Computed values

rev-vdW-DF2 run on cymene adsorbed on Ru(0001), cymene: p-cymene finished: shortest bond from adsorbate C to surface Ru = 2.14 Å, shortest bond from adsorbate H to surface Ru = 1.87 Å, longest C-C bond length within the adsorbate = 1.53 Å, C-H bond length within the adsorbate = 1.17 Å